HSE06 predicts that Li3Ni2TiO6 (C2/m) has a theoretical band gap Eg of 0.00 eV.

HSE06 gives Cs5F12Np2 (No. 12) a theoretical band gap Eg of 0.24 eV.

r2SCAN+rVV10 predicts that C13H17BCl2N2 (No. 9) has a number of electrons in occupied 2p states per N atom of 2.9, an occupied N 2p band center relative to the valence band maximum of -5.54 eV, a number of electrons in occupied 3p states per Cl atom of 5.4 and an occupied Cl 3p band center relative to the valence band maximum of -2.12 eV.

r2SCAN predicts that AlInSr (No. 12) has a resistivity–mean free path product along the worst axis of 66.2 ×10⁻¹⁶ Ω m².

r2SCAN shifted to the HSE06 gap gives NaBaPO4 (P3m1) a refractive index in the long-wavelength limit of 1.66, a high-frequency dielectric constant of 2.76, a refractive index n (λ = 589 nm) of 1.67, an optical birefringence (λ → ∞) of 0.021, a birefringence (λ = 589 nm) of 0.022 and an Abbe number Vd of 67.

r2SCAN gives AuPt4 (No. 166) a mean Bader basin volume V_Bader of Pt of 15.6 Å^3 and a mean Bader basin volume V_Bader of Au of 15.9 Å^3.

r2SCAN gives Ga2HfPd (No. 63) a N_5d(EF) of Hf in states/(eV·Hf atom) of 0.87, a N_4d(EF) of Pd in states/(eV·Pd atom) of 0.28, a N_4s(EF) of Ga in states/(eV·Ga atom) of 0.042 and a N_4p(EF) of Ga in states/(eV·Ga atom) of 0.19.

r2SCAN gives AgCrNi6 (No. 123) an electric field gradient Vzz at Cr of 1.18 ×10²¹ V/m², an EFG asymmetry (Cr) of 0.00, an absolute value of the nuclear quadrupole coupling constant of chromium of 4.27 MHz, a Cr NQR frequency ν_NQR (highest line) of 2.14 MHz, an electric field gradient Vzz at Ag of 0.75 ×10²¹ V/m² and an EFG asymmetry (Ag) of 0.00.

r2SCAN gives In6NiY (No. 123) a number of electrons in occupied 4d states per Y atom of 1.9, an EF-referenced center of mass of the occupied Y 4d partial DOS of -2.07 eV, a number of electrons in occupied 3d states per Ni atom of 8.9, an EF-referenced center of mass of the occupied Ni 3d partial DOS of -2.12 eV, a number of electrons in occupied 5s states per In atom of 1.1 and an EF-referenced center of mass of the occupied In 5s partial DOS of -6.15 eV.

r2SCAN predicts that Y3NiIn5 (P-62m) has an electric field gradient Vzz at Y of -3.10 ×10²¹ V/m², an EFG asymmetry (Y) of 0.27, an electric field gradient Vzz at Ni of 2.56 ×10²¹ V/m², an EFG asymmetry (Ni) of 0.00, an absolute value of the nuclear quadrupole coupling constant of nickel of 10.0 MHz and a Ni NQR frequency ν_NQR (highest line) of 5.01 MHz.

r2SCAN gives Al2Au4Zn (No. 55) a reflectance trough wavelength of 580 nm and a reflectivity at the dip of 61 %.

r2SCAN predicts that Ga2InRuSc4 (No. 166) has a perceptual lightness L* of 74, a CIELAB a* of 1, a color parameter b* of -4 and a C* of 4.

r2SCAN predicts that In3MgZr5 (No. 193) has a reflectance trough wavelength of 520 nm and a reflectivity at the dip of 49 %.

r2SCAN predicts that EuHfO7Si2 (No. 5) has a number of electrons in occupied 3p states per Si atom of 0.8, an occupied Si 3p band center relative to the valence band maximum of -8.66 eV, a number of electrons in occupied 2p states per O atom of 4.8 and an occupied O 2p band center relative to the valence band maximum of -6.97 eV.

r2SCAN predicts that LiMgPdSb (No. 216) has a C11 of 85.1 GPa, a C12 of 76.6 GPa and a C44 of 59.6 GPa.

r2SCAN predicts that Au7Ga2In2 (No. 12) has a resistivity–mean free path product along the worst axis of 23.3 ×10⁻¹⁶ Ω m².